## TaO2Cl (space group No. 63)
an optimally tuned hybrid (PBE-based, with a spin-orbit correction) results
calculated difference between the minimum direct gap and the fundamental gap with the optimally tuned hybrid functional: 0.15 eV

## LiBPO4F (space group No. 9)
an optimally tuned hybrid (PBE-based) results
calculated difference between the minimum direct gap and the fundamental gap with the optimally tuned hybrid functional: 0.15 eV
tuned short-range Fock exchange fraction α: 40.3 %
spatial spread of the Wannier orbital on which the hybrid functional is tuned: 1.05 Å²

## CaSiF6 (space group R-3)
an optimally tuned hybrid (PBE-based) results
calculated difference between the minimum direct gap and the fundamental gap with the optimally tuned hybrid functional: 0.00 eV
tuned short-range Fock exchange fraction α: 49.2 %
spatial spread of the Wannier orbital on which the hybrid functional is tuned: 2.43 Å²

## CsSrBr2Cl (space group Cmcm)
an optimally tuned hybrid (PBE-based, with a spin-orbit correction) results
calculated difference between the minimum direct gap and the fundamental gap with the optimally tuned hybrid functional: 0.00 eV

## Na2CsBP2 (space group No. 139)
an optimally tuned hybrid (PBE-based, with a spin-orbit correction) results
calculated difference between the minimum direct gap and the fundamental gap with the optimally tuned hybrid functional: 0.15 eV

## PtCd2O4 (space group No. 55)
an optimally tuned hybrid (PBE-based, with a spin-orbit correction) results
calculated difference between the minimum direct gap and the fundamental gap with the optimally tuned hybrid functional: 0.10 eV

## cristobalite-type BPO4 (space group I-4)
an optimally tuned hybrid (PBE-based) results
calculated difference between the minimum direct gap and the fundamental gap with the optimally tuned hybrid functional: 0.25 eV
tuned short-range Fock exchange fraction α: 37.7 %
spatial spread of the Wannier orbital on which the hybrid functional is tuned: 1.27 Å²

## CaO2 (space group Pa-3)
an optimally tuned hybrid (PBE-based) results
calculated difference between the minimum direct gap and the fundamental gap with the optimally tuned hybrid functional: 0.00 eV
tuned short-range Fock exchange fraction α: 39.3 %
spatial spread of the Wannier orbital on which the hybrid functional is tuned: 1.74 Å²

## demicheleite-(I) (BiSI)
an optimally tuned hybrid (PBE-based, with a spin-orbit correction) results
calculated difference between the minimum direct gap and the fundamental gap with the optimally tuned hybrid functional: 0.02 eV

## AlLiSi4O10 (space group No. 3)
an optimally tuned hybrid (PBE-based) results
calculated difference between the minimum direct gap and the fundamental gap with the optimally tuned hybrid functional: 0.19 eV
tuned short-range Fock exchange fraction α: 40.4 %
spatial spread of the Wannier orbital on which the hybrid functional is tuned: 0.81 Å²

## BaB4O7 (space group No. 31)
an optimally tuned hybrid (PBE-based, with a spin-orbit correction) results
calculated difference between the minimum direct gap and the fundamental gap with the optimally tuned hybrid functional: 0.37 eV

## CuNaTe (space group No. 107)
an optimally tuned hybrid (PBE-based, with a spin-orbit correction) results
calculated difference between the minimum direct gap and the fundamental gap with the optimally tuned hybrid functional: 0.00 eV

## Sr2InSbO6 (space group P21/c)
an optimally tuned hybrid (PBE-based, with a spin-orbit correction) results
calculated difference between the minimum direct gap and the fundamental gap with the optimally tuned hybrid functional: 0.05 eV

## MgI2 (space group No. 227)
an optimally tuned hybrid (PBE-based, with a spin-orbit correction) results
calculated difference between the minimum direct gap and the fundamental gap with the optimally tuned hybrid functional: 0.00 eV

## TlNbO3 (space group Ima2)
an optimally tuned hybrid (PBE-based, with a spin-orbit correction) results
calculated difference between the minimum direct gap and the fundamental gap with the optimally tuned hybrid functional: 0.81 eV

## HfMgO3 (space group No. 161)
an optimally tuned hybrid (PBE-based, with a spin-orbit correction) results
calculated difference between the minimum direct gap and the fundamental gap with the optimally tuned hybrid functional: 0.00 eV

## Hg3Te2I2 (space group R32)
an optimally tuned hybrid (PBE-based, with a spin-orbit correction) results
calculated difference between the minimum direct gap and the fundamental gap with the optimally tuned hybrid functional: 0.00 eV

## LiBF4 (space group No. 88)
an optimally tuned hybrid (PBE-based) results
calculated difference between the minimum direct gap and the fundamental gap with the optimally tuned hybrid functional: 0.26 eV
tuned short-range Fock exchange fraction α: 49.9 %
spatial spread of the Wannier orbital on which the hybrid functional is tuned: 1.12 Å²

## Th2N2S (space group No. 164)
an optimally tuned hybrid (PBE-based, with a spin-orbit correction) results
calculated difference between the minimum direct gap and the fundamental gap with the optimally tuned hybrid functional: 0.28 eV

## HfAs2O6F2 (space group No. 147)
an optimally tuned hybrid (PBE-based, with a spin-orbit correction) results
calculated difference between the minimum direct gap and the fundamental gap with the optimally tuned hybrid functional: 0.04 eV

## Cs2SiP2 (space group No. 72)
an optimally tuned hybrid (PBE-based, with a spin-orbit correction) results
calculated difference between the minimum direct gap and the fundamental gap with the optimally tuned hybrid functional: 0.32 eV

## B1 CaS
an optimally tuned hybrid (PBE-based) results
calculated difference between the minimum direct gap and the fundamental gap with the optimally tuned hybrid functional: 0.97 eV
tuned short-range Fock exchange fraction α: 35.6 %
spatial spread of the Wannier orbital on which the hybrid functional is tuned: 2.09 Å²

## Al2CaTe4 (space group No. 97)
an optimally tuned hybrid (PBE-based, with a spin-orbit correction) results
calculated difference between the minimum direct gap and the fundamental gap with the optimally tuned hybrid functional: 0.31 eV

## CrPb2O5 (space group No. 12)
an optimally tuned hybrid (PBE-based, with a spin-orbit correction) results
calculated difference between the minimum direct gap and the fundamental gap with the optimally tuned hybrid functional: 0.33 eV

## Na2Li3AuS3 (space group C2/m)
an optimally tuned hybrid (PBE-based, with a spin-orbit correction) results
calculated difference between the minimum direct gap and the fundamental gap with the optimally tuned hybrid functional: 0.30 eV

## GaCs2H3 (space group No. 164)
an optimally tuned hybrid (PBE-based, with a spin-orbit correction) results
calculated difference between the minimum direct gap and the fundamental gap with the optimally tuned hybrid functional: 0.00 eV

## Sr2GeSe4 (space group Ama2)
an optimally tuned hybrid (PBE-based, with a spin-orbit correction) results
calculated difference between the minimum direct gap and the fundamental gap with the optimally tuned hybrid functional: 0.10 eV

## SiCO4 (space group No. 82)
an optimally tuned hybrid (PBE-based) results
calculated difference between the minimum direct gap and the fundamental gap with the optimally tuned hybrid functional: 0.38 eV
tuned short-range Fock exchange fraction α: 37.1 %
spatial spread of the Wannier orbital on which the hybrid functional is tuned: 1.22 Å²

## HgRbCsCl4 (space group No. 40)
an optimally tuned hybrid (PBE-based, with a spin-orbit correction) results
calculated difference between the minimum direct gap and the fundamental gap with the optimally tuned hybrid functional: 0.00 eV

## AgTlS (space group No. 62)
an optimally tuned hybrid (PBE-based, with a spin-orbit correction) results
calculated difference between the minimum direct gap and the fundamental gap with the optimally tuned hybrid functional: 0.00 eV

## SiAsO3F (space group Pnma)
an optimally tuned hybrid (PBE-based, with a spin-orbit correction) results
calculated difference between the minimum direct gap and the fundamental gap with the optimally tuned hybrid functional: 0.08 eV

## WNbTlO6 (space group No. 46)
an optimally tuned hybrid (PBE-based, with a spin-orbit correction) results
calculated difference between the minimum direct gap and the fundamental gap with the optimally tuned hybrid functional: 0.01 eV